According to PBEsol, cubic InAg [Pm-3m, cubic] has a density of states within about 0.2 eV of the Fermi energy of 0.391 states/eV per atom, a mean carrier speed at the Fermi energy of 11.60 10⁵ m/s and an E − E(P4/mmm) of 30.33 meV/atom. At the r²SCAN level, hexagonal Pd6GeSi2 [P-62m, hexagonal] (+1% biaxial strain parallel to (0001)) (remark: doubtful) shows an elastic strain energy of 0.786 meV/atom. According to PBE, orthorhombic VYB4 [Pmmm, orthorhombic] has a density of states within about 0.2 eV of the Fermi energy of 0.240 states/eV per atom. According to PBEsol, trigonal ordered In0.5Ga0.5P [P3m1, trigonal] (+1.2% biaxial strain parallel to (0001)) has an a of 4.034 angstrom, a unit cell dimension c of 6.558 angstrom, a theoretical density of 4.429 g/cm3, a mean nearest-neighbour distance of 2.416 angstrom, a smallest first-neighbour distance of phosphorus of 2.361 angstrom and a first-shell P bond distance (max.) of 2.549 angstrom. At the PET-MAD-S 1.6 (machine-learned potential) level, monoclinic Al6GaNAs6 [Cm, monoclinic] shows an average volume per atom of 20.6 Å³/atom. According to MACE-MPA-0 (machine-learned potential), CrFe2B3 [Amm2] (remark: without LO-TO splitting) has a highest-frequency Γ mode without LO–TO splitting of 774 1/cm. At the r²SCAN level, orthorhombic NiNaKF4 [Fmm2, orthorhombic] (-1.5% biaxial strain parallel to (001)) shows a magnetization M of 0.00 μ_B/atom. At the PBEsol level, tetragonal TiBa2O4 [I4/mmm, tetragonal] (remark: without LO-TO splitting) shows a highest-frequency Γ mode without LO–TO splitting of 510 1/cm. At the PBE level, wurtzite MgTe (+1.6% strain applied along the [0001] axis) shows an a of 4.587 angstrom, a unit cell dimension c of 7.621 angstrom, a theoretical density of 3.633 g/cm3, a mean nearest-neighbour distance of 2.820 angstrom, a smallest first-neighbour distance of tellurium of 2.820 angstrom and a first-shell Te bond distance (max.) of 2.840 angstrom. As measured, unstrained MgTe (wurtzite, P63mc) has a = 4.53, c = 7.35 Å and a density of 3.86 g/cm³ (calculated density). According to PBEsol, cubic Ta3HfC4 [Pm-3m, cubic] (using the Ta3NbC4 cell parameters) has a computed Eg of 0.00 eV. At the r²SCAN level, monoclinic ordered PbGe0.5Si2.5 [Cm, monoclinic] shows an average volume per atom of 24.6 Å³/atom. According to LDA, chalcopyrite MgSiN2 [I-42d, tetragonal] has a lowest zone-center optical phonon frequency (negative if imaginary) of 301.7 1/cm.